Simulation summary

Ni2AlP (P21/c, monoclinic) by r²SCAN -> real part of the dielectric function at 633 nm 1.7, dielectric loss factor ε″ at 633 nm wavelength 21
SrRuAl11 (C2/m, monoclinic) by r²SCAN -> real part of the dielectric function at 633 nm -13, dielectric loss factor ε″ at 633 nm wavelength 32